Q: What does HSE06 give for Pd20Ag3Au (I4/mmm) (remark: doubtful: it includes the strain energy of another functional's geometry)?
A: The ΔE_mix vs. P4/mmm Pd5Au and P4/mmm Pd5Ag is -2.543 meV/atom.

Task: estimate the optB86b-vdW result for the (110) face of MgYPdAu (F-43m) (film 11.9 angstroms in thickness).
Answer: E_vac − EF 3.57 eV

Task: estimate the r2SCAN result for Ca3PClIBr (Pmmm).
Answer: ΘD (elastic) 303.6 K

Q: What does PBEsol give for the (11-20) face of BaPdSbO6 (P312) (film 5.3 angstroms in thickness)?
A: The specific surface energy is 1.00 J m-2.

Task: estimate the PBEsol result for ordered PbS0.6Te0.4 (R-3m).
Answer: formation enthalpy -0.47 eV per atom

Q: What does OFR2 give for WCoNi2 (I4/mmm)?
A: The mean density of states in a window of roughly ±0.4 eV centred on EF is 0.954 states/eV per atom.

Task: estimate the optPBE-vdW result for neutral gallium on the lanthanum site in ordered LaNi2In0.5Ga1.5 (P-4m2) (30-atom cell, μi = μi(pure element)) (remark: doubtful: it includes the strain energy of another functional's geometry).
Answer: formation enthalpy 2.83 eV

Task: estimate the r2SCAN+rVV10 result for a sheet of SrPb2O2Cl2 (C2/m) (3 layers).
Answer: effective mass of electrons 0.54 m_0